Calculated properties

Formula & System & Functional & Remark & Energy above the polar orthorhombic phase (Pca2_1) [meV per formula unit] \\
\hline
cation-anion co-doped m-ZrO$_{2}$ (P21/c), Sc on 6.25% of cation sites, F on 3.12% of anion sites & zero pressure, one Zr$_{30}$Sc$_{2}$O$_{62}$F$_{2}$ SQS & DFT-PBEsol & not checked against measurements & -50.9 \\